Calculations on Al on C's site next to B on C's site in C [Fd-3m] (charge +1, nearly C3v symmetry) with DFT-r2SCAN yield an interatomic distance d_B–C from the defect B, averaged over 3 adjacent C atoms of 1.519 angstrom and a net spin magnetic moment of 1 Bohr magnetons.